Within r²SCAN+rVV10, the reaction Te-O + NH3 → Te-NH2 + H-O of one molecule with one Te-O bond in amorphous TeO₂ network (post-reaction structure for a 2.03 Å scissile bond chosen as representative, where the attacked tellurium had 4 O ligands and the leaving oxygen bound 2 Te at 123° to the bond) (remark: a learned potential made the glass; other bonds change too; the attacked bond doesn't fully break; the search may have missed a lower form) is found to have a Bader charge on the attacked Te atom of 2.37 e, a QTAIM charge of the leaving O atom of -1.20 e, a q_Bader(N of the molecule) of -1.31 e and an AIM charge on the hydrogen atom being transferred of 0.61 e.